| Formula | Space group | Method | Elastic Debye temperature [K] |
|---|---|---|---|
| Zn4SSeTe2 | R3m | PBEsol | 255.5 |
| LiHf2Ti | P4/mmm | HSE06 | 277.1 |
| Sr2OBrI | C2/m | PBEsol | 129.1 |
| TiZnIn2 | P4/mmm | PBEsol | 338.9 |
| Pd5Li | Cmmm | PBEsol | 326.4 |
| SrIrZn2 | R3m | HSE12s | 208.5 |
| Sc2InGa3N6 | P-3m1 | PBEsol | 607.3 |
| LaLuPS | R3m | PBEsol | 327.6 |
| Ti2TaIn | P4/mmm | PBEsol | 322.0 |
| Ca2MgY | P4mm | PBEsol | 241.6 |
| BaMgAsBr | P4/nmm | PBEsol | 214.0 |
| SrPb5Se6 | C2/m | PBEsol | 206.9 |
| LaRuRh | Imma | PBEsol | 269.6 |
| SrSc2HfO6 | P-3m1 | r2SCAN | 433.4 |
| HfPtSi | P-62m | r2SCAN | 329.0 |
| KCa2TaO5 | Immm | PBEsol | 478.1 |
| Cs2CdZn2O4 | C2/m | MACE-MPA-0+D3(BJ) (machine-learned potential) | 201.8 |
| Ga3AlN3P | R3m | PBEsol | 574.3 |
| K3RbF4 | Cmmm | PBEsol | 294.4 |
| YK2BiSeS3 | Pm | PBEsol | 270.4 |
| TiMo2Cu | F-43m | PBEsol | 295.4 |
| Ba2PbGeO6 | P21 | PBEsol | 260.4 |
| KScS2 | P-3m1 | HISS | 406.0 |
| AlIn5P6 | P-31m | PET-OMat-S (machine-learned potential) | 195.6 |
| YScNi2Al4 | Amm2 | PBEsol | 485.5 |
| GaAlB2As4 | Amm2 | SevenNet-l3i5 (machine-learned potential) | 342.7 |
| BeMg4S5 | I-4m2 | PBEsol | 389.3 |
| Y2ZrO5 | Cmcm | PBEsol | 493.3 |
| In2AsSb | Pmm2 | r2SCAN | 222.3 |
| WNi3 | I4/mmm | HSE06 | 421.1 |
| HgZn7S6Se2 | P3m1 | PBEsol | 292.6 |
| KLiBe2As2 | P-3m1 | PBEsol | 376.8 |